Calculated properties

tetragonal Hf5Mo2 (space group No. 139) | DFT (PBEsol) | lowest optical phonon at the zone centre (negative if imaginary): 48.15 cm⁻¹
orthorhombic O (space group No. 63), initial space group Cmcm | optB88-vdW | bulk modulus: 20 GPa [experiment: O (solid): bulk modulus 2.2 GPa]
trigonal Cd2SnSSe2 (space group No. 164) | r2SCAN meta-GGA | energy of formation: -0.57 eV per atom
TiPt2Al4 (space group R-3m), -1.5% biaxial strain in the (11-20) plane | PBEsol+DMFT | largest lasting moment of a d shell in the paramagnet: 0.602 μB | largest instantaneous moment of a d shell: 1.744 μB | mass enhancement of the quasiparticles: 1.389
orthorhombic Na2AgCl (space group No. 63) | SevenNet-0 (machine-learned potential) (remark: without LO-TO splitting) | top optical phonon: 175 cm⁻¹
rhombohedral InGa6P3As4 (space group No. 160), +3% biaxial strain parallel to (0001) | PBEsol+D3(BJ) | computed smallest direct gap: 0.392 eV
tetragonal Ir5Ni (space group No. 123) | r²SCAN+rVV10 | computed band gap: 0.00 eV
MgSn2ZnTe4 (space group P2/m) | DFT (PBEsol) | shear modulus (Hill average): 22.78 GPa | Young's modulus (Hill average): 59.52 GPa | Poisson's ratio (Hill average): 0.307 | longitudinal speed of sound in a polycrystal: 3.600 km/s | transverse speed of sound in a polycrystal: 1.901 km/s | elastic Debye temperature: 209.4 K
cubic Mo3Rh (space group No. 223) | DFT (PBEsol) | volume: 15.0 Å³ per atom
C22H16N2 (space group P21/c), at 2 GPa | r²SCAN+D3(BJ) | computed band gap: 1.85 eV
monoclinic CsKMgPb (space group No. 11) | SCAN | energy of formation: -0.26 eV per atom
HfV2C2 (space group C2/m), C2/m order | r2SCAN meta-GGA | density: 8.533 g/cm³ | mean distance to the nearest neighbour: 2.039 Å | lattice constant a: 5.275 Å | lattice constant b: 9.032 Å | lattice constant c: 5.339 Å | β of the conventional cell: 111.3 °
tetragonal Na2FeH4 (space group No. 139) | DFT (PBEsol) (remark: doubtful) | elastic constant C11: 95.83 GPa | elastic constant C12: 7.93 GPa | largest spin moment on one atom: 0.959 μB | Poisson's ratio (Hill average): 0.158 | longitudinal speed of sound in a polycrystal: 5.620 km/s | transverse speed of sound in a polycrystal: 3.582 km/s
trigonal Co3Pd2Ge3 (space group No. 156) | optB88-vdW (remark: doubtful: it includes the strain energy of another functional's geometry) | energy of formation: 0.10 eV per atom
orthorhombic La4NbZrO10 (space group No. 38) | rSCAN | density of states within about 0.4 eV of the Fermi level: 0.384 states/eV per atom
Zn2InSb2 (space group I4/mmm), +1.2% biaxial strain in the (110) plane | vdW-DF-cx | volume: 24.5 Å³ per atom
orthorhombic MnPd5Ni6 (space group No. 25) | MACE-MPA-0 (machine-learned potential) | shear modulus (Hill average): 48.74 GPa | Young's modulus (Hill average): 133.1 GPa | Poisson's ratio (Hill average): 0.365 | longitudinal speed of sound in a polycrystal: 4.824 km/s | transverse speed of sound in a polycrystal: 2.221 km/s | elastic Debye temperature: 315.6 K
PtTe (space group P42/m) | sX-LDA | computed band gap: 0.00 eV [experiment: PtTe (orthorhombic): band gap 0 eV (a metal, no gap)]
tetragonal Ir2CoNiAl4 (space group No. 99) | HSE06 hybrid DFT | energy of formation: -0.92 eV per atom
MgAgAs-type TiPtGe | WC | hole mass (harmonic mean over directions): 0.648 m_e
trigonal CaSn2Se3 (space group No. 164) | DFT (PBEsol) | energy of formation: -0.93 eV per atom
tetragonal CrAl3 (space group No. 139) | DFT-LDA | density of states within about 0.4 eV of the Fermi level: 0.478 states/eV per atom | largest spin moment on one atom: 1.517 μB | magnetocrystalline anisotropy (positive for an easy axis): -0.004 meV/atom | magnetocrystalline anisotropy per volume (positive for an easy axis): -0.045 MJ/m³ | orbital moment of the most magnetic element: -0.011 μB
orthorhombic SbGa2NAs2 (space group No. 44) | vdW-DF2 | density of states within about 0.2 eV of the Fermi level: 0.337 states/eV per atom
cubic Kr (space group No. 225) | r²SCAN+D4 | volume: 45.8 Å³ per atom
tetragonal Rb2TeCl4Br2 (space group No. 139) | HSE06 hybrid DFT | computed band gap: 2.99 eV
rhombohedral Ga2B2N3As (space group No. 160) | r²SCAN+rVV10 | volume: 10.7 Å³ per atom
orthorhombic Cs2MgClI3 (space group No. 71) | r2SCAN meta-GGA | energy of formation: -1.82 eV per atom
monoclinic ordered Ba0.5Ca0.5N2 (space group No. 5), [001]–[010] shear strain: +4.5% | PET-MAD-S 1.6 (machine-learned potential) | energy relative to the unstrained cell: 3.454 meV/atom | shear stress: 1.542 GPa
triclinic Ti2Co3NiSiGe3 (space group No. 1), uniaxial [100] strain of +2%, laterally clamped | r2SCAN meta-GGA | mean distance to the nearest neighbour: 2.350 Å | shortest distance from Ti to its first shell of neighbours: 2.788 Å | longest distance from Ti to its first shell of neighbours: 3.243 Å
rhombohedral InF3 (space group No. 167), lattice fixed to that of IrF3 | GW (G0W0 from PBEsol) | computed smallest direct gap: 7.728 eV
SrZn2O3 (space group Immm) | rigid-ion Morse (force field) | bulk modulus: 125 GPa
rhombohedral SrHgS2O8 (space group No. 148) | r2SCAN meta-GGA | density: 5.189 g/cm³ | mean distance to the nearest neighbour: 1.661 Å | lattice constant a: 4.958 Å | lattice constant c: 21.66 Å | mean distance from the Hg site to its 6 nearest neighbours: 2.386 Å